Computed values

Q: What does DFT (r2SCAN) give for CoGa2 (P4/mmm)?
A: The D(E) averaged from about 0.2 eV below to about 0.2 eV above E_F is 0.511 states/eV per atom and the average electron speed at the Fermi level is 5.558 10⁵ m/s.

Q: What does SOGGA11 give for In6Rh2Pt (P-3m1)?
A: The computed band gap is 0.00 eV.

Task: estimate the DFT (r2SCAN) result for SrPbHf2O6 (Imm2, no. 44) (+1.5% isotropic strain within the (100) plane).
Answer: energy at which optical absorption first reaches 10 per micrometre 4.422 eV, reflectance at 589 nm 15.21 %, index of refraction n for 589 nm light 2.278, k at 589 nm 0.000, index of refraction n for 193 nm light 2.566 and k at 193 nm 1.416

Task: estimate the PBEsol+DMFT result for Ba2RuPbS6 (P4/mmm) (at 2 GPa).
Answer: highest long-lived on-site d-electron moment in the paramagnetic (PM) phase 1.749 Bohr magnetons and max. d-shell μ_inst 2.193 Bohr magnetons

Task: estimate the DFT (r2SCAN) result for Y5LiIn4 (P4/mmm, no. 123) (pressure: 2 GPa).
Answer: a-axis lattice constant 3.593 Å, unit cell dimension c 19.63 Å, density ρ 5.966 g/cm3, average nearest-neighbor distance 3.196 Å, minimum distance from In to its nearest neighbors 3.178 Å and longest In–neighbour distance in the first coordination sphere 4.040 Å

Q: What does PET-OMat-S (machine-learned potential) give for Zr3B2 (P4/mbm, no. 127)?
A: The G_H is 63.68 GPa, the E_VRH is 165.2 GPa, the single-crystal elastic constant C11 is 232.0 GPa, the single-crystal elastic constant C12 is 95.42 GPa, the single-crystal elastic constant C13 is 95.47 GPa and the single-crystal elastic constant C33 is 191.3 GPa.

Q: What does DFT (r2SCAN) give for MgHg2ZnSe4 (Aem2, no. 39) (remark: doubtful)?
A: The harmonic mean of the directional hole effective masses is 0.241 m₀.

Task: estimate the rev-vdW-DF2 result for AsSb3S3Te3 (Pm) (remark: doubtful: the gap is so narrow that the bands may be crossed or inverted).
Answer: computed smallest direct gap 0.204 eV

Q: What does SOGGA11 give for CsCu2P (I41/amd, no. 141)?
A: The average electron effective mass is 0.40 m₀.

Task: estimate the DFT (r2SCAN) result for Mn3GeSn2 (P6/mmm, no. 191) (FM).
Answer: a-axis lattice constant 5.201 Å, unit cell dimension c 4.632 Å, density ρ 7.266 g/cm3 and average nearest-neighbor distance 2.654 Å

Task: estimate the DFT (r2SCAN) result for Sc2In3AlN6 (P3m1) (+1.2% biaxial strain in the (0001) plane).
Answer: E_strained − E_unstrained 4.514 meV/atom and average in-plane stress (tensile positive) 5.466 GPa

Task: estimate the MACE-MPA-0 (machine-learned potential) result for PtNi2Ge4 (R-3m, no. 166).
Answer: cell volume per atom 15.8 A^3/atom